DFT results

Within r2SCAN+rVV10 with HSE06 band edges, a vertical InOCl/ZrSe3 heterostructure of monolayers is found to have a CBM of InOCl relative to ZrSe3 of 0.0901 eV.

Within r2SCAN+rVV10 with HSE06 band edges, a vertical In2Se3-tet/Sb2Te3 heterostructure of monolayers is found to have a CBM of In2Se3-tet relative to Sb2Te3 of 0.603 eV.

a vertical WSi2N4/PtSeTe heterostructure of monolayers was studied in r2SCAN+rVV10 with HSE06 band edges, where its CBM of WSi2N4 relative to PtSeTe equals 0.647 eV.

Within r2SCAN+rVV10 with HSE06 band edges, a vertical ScOBr/HfSe2 heterostructure of monolayers is found to have a CBM of ScOBr relative to HfSe2 of 1.48 eV.

Within r2SCAN+rVV10 with HSE06 band edges, WSeTe on PtSe2 is found to have a CBM of WSeTe relative to PtSe2 of 0.780 eV.

InOCl on antimonene was studied in r2SCAN+rVV10 with HSE06 band edges, where its CBM of InOCl relative to antimonene equals -0.944 eV.

ZrSeS on PdSe2 was studied in r2SCAN+rVV10 with HSE06 band edges, where its CBM of ZrSeS relative to PdSe2 equals -1.08 eV.

HfNI on HfNCl was studied in r2SCAN+rVV10 with HSE06 band edges, where its CBM of HfNI relative to HfNCl equals 0.274 eV.

Within r2SCAN+rVV10 with HSE06 band edges, a vertical MoSe2/Bi2Te3 heterostructure of monolayers is found to have a CBM of MoSe2 relative to Bi2Te3 of 1.18 eV.

a vertical Mo0.75W0.25Te2/WTe2 heterostructure of monolayers was studied in r2SCAN+rVV10 with HSE06 band edges, where its CBM of Mo0.75W0.25Te2 relative to WTe2 equals -0.0513 eV.

a vertical PtTeS/PtTeSe heterostructure of monolayers was studied in r2SCAN+rVV10 with HSE06 band edges, where its CBM of PtTeS relative to PtTeSe equals -0.571 eV.

Within r2SCAN+rVV10 with HSE06 band edges, a vertical In2Se3-oct/PbFI heterostructure of monolayers is found to have a CBM of In2Se3-oct relative to PbFI of -1.16 eV.